DFT results

## Sc2TiMgN [P4/mmm, #123]
r2SCAN+D3(BJ) results
electronic density of states near the Fermi level (within about 0.4 eV): 0.662 states/eV per atom

## TiZn2Si [C2/m, #12]
GGA-PBEsol results
electronic density of states near the Fermi level (within about 0.4 eV): 0.342 states/eV per atom

## ZrTe2Se [P2_1/m, #11]
r2SCAN+D3(BJ)-ATM results
electronic density of states near the Fermi level (within about 0.4 eV): 0.194 states/eV per atom

## V3Mo2 [Fmmm, #69]
vdW-DF-cx results
electronic density of states near the Fermi level (within about 0.4 eV): 1.066 states/eV per atom

## Ti3MoWAl [I4/mmm, #139]
HSE06 hybrid DFT results
electronic density of states near the Fermi level (within about 0.4 eV): 0.720 states/eV per atom
frequency of the highest optical mode at Γ in the computed cell: 326.9 cm-1
mixing energy relative to Ti3Mo2Al and Ti3W2Al in the P4/mmm structure: 4.375 meV/atom

## La2W4SiGe3C2 [I4mm, #107]
GGA-PBEsol results
electronic density of states near the Fermi level (within about 0.4 eV): 0.456 states/eV per atom

## Pd3TeS5 [Cm, #8]
SCAN+rVV10 results
electronic density of states near the Fermi level (within about 0.4 eV): 0.293 states/eV per atom

## InGa5N4As2 [P1, #1]
vdW-DF2 results
electronic density of states near the Fermi level (within about 0.4 eV): 0.046 states/eV per atom

## CrNi4 [I4/m, #87]
optB88-vdW results
electronic density of states near the Fermi level (within about 0.4 eV): 1.433 states/eV per atom

## MnGaSn [I4mm, #107], +1.5% (001) biaxial strain, out-of-plane dimension fixed
mBEEF results
electronic density of states near the Fermi level (within about 0.4 eV): 0.552 states/eV per atom
highest spin moment of any atom: 3.914 μ_B

## Ta3P5 [Cmcm, #63], biaxially strained by -1.5% in the (010) plane
TM results
electronic density of states near the Fermi level (within about 0.4 eV): 0.542 states/eV per atom
energy relative to the unstrained structure: 4.225 meV/atom
average in-plane stress (tensile positive): -2.674 GPa

## ordered Zn0.75Hg0.25Sn2 [Pm-3m, #221]
DFT-LDA results
remark: doubtful
electronic density of states near the Fermi level (within about 0.4 eV): 0.310 states/eV per atom

## ordered HfTe0.25Se0.75 [I4mm, #107]
HSE06+D3(BJ) results
electronic density of states near the Fermi level (within about 0.4 eV): 0.193 states/eV per atom
mixing energy relative to HfTe and HfSe in the P4/nmm structure: 8.787 meV/atom

## Y6InAgZn4 [I4/mmm, #139]
HSE06 hybrid DFT results
electronic density of states near the Fermi level (within about 0.4 eV): 0.597 states/eV per atom
frequency of the highest optical mode at Γ in the computed cell: 175.6 cm-1

## Zr3Ti6CN2 [C2/m, #12], +2.4% (001) biaxial strain, out-of-plane dimension fixed
r2SCAN+SOC results
electronic density of states near the Fermi level (within about 0.4 eV): 0.678 states/eV per atom
energy relative to the unstrained structure: 17.89 meV/atom
average in-plane stress (tensile positive): 7.334 GPa

## SiGe2P4 [Fd-3m, #227]
GGA-PBEsol results
electronic density of states near the Fermi level (within about 0.4 eV): 0.480 states/eV per atom
frequency of the highest optical mode at Γ in the computed cell: 396.5 cm-1
mixing energy relative to Ge3P4 and Si3P4 in the Fd-3m structure: 44.52 meV/atom

## Fe4Al3GaGe4 [I4mm, #107]
r2SCAN meta-GGA results
electronic density of states near the Fermi level (within about 0.4 eV): 0.547 states/eV per atom

## Hf6CdAg5 [Cmm2, #35]
HSE06 hybrid DFT results
electronic density of states near the Fermi level (within about 0.4 eV): 0.381 states/eV per atom

## La3Y2LuSb3Bi3 [Cm, #8]
optB88-vdW results
electronic density of states near the Fermi level (within about 0.4 eV): 0.175 states/eV per atom

## AuIn [P4/nmm, #129]
r2SCAN meta-GGA results
electronic density of states near the Fermi level (within about 0.4 eV): 0.283 states/eV per atom

## Zr3PdZn2 [P4/mmm, #123]
vdW-DF2 results
electronic density of states near the Fermi level (within about 0.4 eV): 0.870 states/eV per atom

## Ti3Rh3Ni2B [P-62m, #189]
LDA (VWN) results
electronic density of states near the Fermi level (within about 0.4 eV): 0.536 states/eV per atom

## Ti2CoPtNi2Zn2 [C222, #21]
DFT-LDA results
electronic density of states near the Fermi level (within about 0.4 eV): 0.488 states/eV per atom
mixing energy relative to TiPtNiZn and TiCoNiZn in the I-4m2 structure: 15.24 meV/atom

## BaInO3 [Pm-3m, #221]
TPSS results
electronic density of states near the Fermi level (within about 0.4 eV): 0.921 states/eV per atom